Calculated properties

Formula; Symmetry; Case; Theory; Remark; Surface energy per unit area [J m-2]
TaTiC2; P4/mmm; (110) surface, 4.4 Å film; DFT (PBEsol); doubtful: it includes the strain energy of another functional's geometry; 2.09